First-principles data

DD-PBE0 on HSE06 geometries run on wurtzite GaN (P6_3mc, #186), S-vacancy pair (S(N)–V(N)), charge +1, spin 1/2, about C1 symmetry, nucleus: Ga with 3 N at 1.93 to 1.98 Å, 3.09 Å from the atom with the most spin (remark: the isotropic part lacks core polarization) finished: isotropic hyperfine parameter a(⁶⁹Ga) = 730 MHz, axial hyperfine coupling constant b of ⁶⁹Ga (with A∥ = a + 2b) = 34.8 MHz